{"compound": "α-cristobalite SiO2(101) with 4.9 single silanols per nm²", "system": "O atom (in C8H19N2OW; bonded to H and W; accepting an H bond from O, donating an H bond to O) of the adsorbed product of the step O-W(NtBu)2(NMe2)* + H2O → O-W(NtBu)2(OH)* + HNMe2 (earlier: W(NtBu)2(NMe2)2 binds at O-H and loses NMe2 as HNMe2), coverage 0.61 per nm²", "method": "r2SCAN+rVV10", "remark": "the product may have lower forms", "d(O–H) [Å]": 0.97, "d(O–W) [Å]": 1.92, "d(H···A) of the H-bond accepted from O [Å]": 1.84, "H···acceptor distance of the hydrogen bond donated to O [Å]": 2.17, "height z (z = 0 at the top heavy atom of the adsorbate-free surface) [Å]": 1.6}